When KCl (Fm-3m) is measured, the ionisation energy is 8.72 eV (photoelectric threshold). At the PBE+D3 level, a (001) slab of sylvite (potassium chloride) (18.7 Å film) shows an ionisation energy of 6.26 eV.

As measured, SiO2 (amorphous) has an electron affinity of 0.9 eV (300 K, approximate). According to HSE06@PBE, a (001) slab of α-cristobalite silica (7.0 Å film) has a conduction band minimum below the vacuum level of 3.93 eV.

At the hybrid DFT (HSE06) level, a thin (11-20)-oriented layer of MgSiAs2 (magnesium silicon arsenide) (about 10 Å thick (on the ordered crystal's own axes), with P for the outermost As) shows a theoretical bandgap energy of 1.05 eV.

At the PET-OMat-S (machine-learned potential) level, InGa2Al2Sb5 [Cm] shows an incompressibility of 43 GPa.